Computed values

DD-RSH-CAM predicts that a magnesium-for-aluminum substitution in kyanite (Al₂SiO₅) (lattice site 2i, frac. coords [0.45, 0.7, 0.7]) (remark: further charges may be stable) has a luminescence band width at 300 K for capture of an electron by the defect with charge 0 of 0.95 eV.
hybrid DFT (HSE06) gives the (100) facet of Al1 Ga2 O6 V1 (C2/c, No. 15) (outermost layer Ga, subsurface O, from the bulk band edges) a CBM depth below vacuum of 3.87 eV.
hybrid DFT (HSE06) predicts that a zirconium-for-magnesium substitution in Mg1 Se8 Zn7 (F4̄3m, No. 216) (remark: further charges may be stable) has a PL FWHM (300 K, hole capture, initial charge +1) of 0.31 eV.
DFT (r2SCAN) predicts that Mg and Zn on each other's sites in Mg15ZnO16 (P4/mmm) (charge: 0) has an energy required to interchange two atoms on nearby lattice sites of -0.01 eV.
DFT (r2SCAN) predicts that the random-alloy phase of In₂O₂.₈₁₂Se₀.₁₈₈ (Ia3̄, No. 206) has a volume of 13.8 A^3/atom.
r2SCAN+rVV10 gives the (1110) facet of Be4 Cd1 Te5 (I4̄m2, No. 119) (outermost layer Te, subsurface CdBe₄Te₃, from the bulk band edges) a CBM depth below vacuum of 3.12 eV.
r2SCAN+rVV10 gives C₂H₂CuN₃ (P1̄, No. 2) an energy per unit area required to peel a layer from the bulk of 20.9 meV/Å^2, an E_exf of 36 meV atom⁻¹, an ionisation energy I of the free-standing layer of 4.25 eV and an electron affinity (EA) of a single layer of 1.82 eV.
hybrid DFT (HSE06) gives Pr on Cd's site in Cu2CdGeTeSe3 (Cm) (remark: 4f levels left out) a (+/0) defect level above the top of the valence band of 0.80 eV and a (+/0) defect level below the bottom of the conduction band of 0.00 eV.